Calculated properties

We ran TASK on As on Ga's site with added H near the interface of Al2O3 on cation-terminated In0.5Ga0.5As(001) (3.1 Å into the In0.5Ga0.5As from interface 1, the upper cation-terminated (001) face of In0.5Ga0.5As against Al2O3) (remark: one site in one model; a metastable level in HSE06; the passivant doesn't stay bonded at the defect; its depth differs with its charge; the same calculation in HSE06 missed its lab check) and found that its thermodynamic charge-state transition energy (+1/0) from the valence band top of In0.5Ga0.5As is 0.81 eV.